Calculated properties

Calculations on a sheet of SnSb2S2Te2 with rSCAN (remark: doubtful: the k-points may have missed a band edge, or a crossing of bands) yield a valence band maximum below the vacuum level of 5.37 eV.
Calculations on an atomically thin sheet of Sb$_{2}$SeTe$_{2}$ (uniaxial Δa/a$_{0}$ = -1.5%, with a the shortest lattice vector) with PBE0@PBE (remark: doubtful) yield a valence band maximum below the vacuum level of 5.41 eV.
With PBE, we obtain for an atomically thin sheet of SSeW (+3.2% in-plane biaxial strain) (remark: doubtful) a valence band maximum below the vacuum level of 4.93 eV.
With PBEsol, we obtain for an atomically thin sheet of BiInSb$_{2}$Te$_{6}$ (remark: doubtful) a valence band maximum below the vacuum level of 4.97 eV.
Calculations on a sheet of CuTe2Cl (+1.2% biaxial strain in its plane) with r²SCAN yield a valence band maximum below the vacuum level of 5.25 eV.
Calculations on an atomically thin sheet of GaSe (gallium selenide) (in the GaTe lattice) with HSE06 yield a valence band maximum below the vacuum level of 6.16 eV.
Calculations on an atomically thin sheet of BiCl$_{3}$ (bismuth chloride) with PBEsol+D3(BJ) yield a valence band maximum below the vacuum level of 7.61 eV.
With LDA+U, we obtain for an atomically thin sheet of Br$_{4}$CoNi (+1.5% in-plane biaxial strain) a valence band maximum below the vacuum level of 7.09 eV.
With r²SCAN, we obtain for an atomically thin sheet of Br$_{3}$ClCr$_{2}$I$_{2}$ (-0.5% in-plane biaxial strain) (remark: doubtful) a valence band maximum below the vacuum level of 6.72 eV.
Calculations on an atomically thin sheet of Bi$_{2}$Sb$_{2}$Se$_{3}$Te$_{3}$ with PBEsol yield a valence band maximum below the vacuum level of 5.37 eV.
Calculations on an atomically thin sheet of GeSe (germanium selenide) with PBE (remark: doubtful) yield a valence band maximum below the vacuum level of 6.06 eV.
With PBE, we obtain for an atomically thin sheet of ordered W$_{0.5}$Mo$_{0.5}$S$_{2}$ a valence band maximum below the vacuum level of 5.80 eV.
Calculations on a sheet of Sc2SeTe2 with HSE06 (remark: doubtful) yield a valence band maximum below the vacuum level of 5.72 eV.
Calculations on an atomically thin sheet of SnSe (tin selenide) with PBE yield a valence band maximum below the vacuum level of 4.61 eV.
With SCAN, we obtain for a sheet of GeSb2Se4 (remark: doubtful) a valence band maximum below the vacuum level of 4.89 eV.
With r²SCAN, we obtain for a sheet of Hf2TiSe6 (+2% uniaxial strain along a shortest lattice vector) a valence band maximum below the vacuum level of 5.75 eV.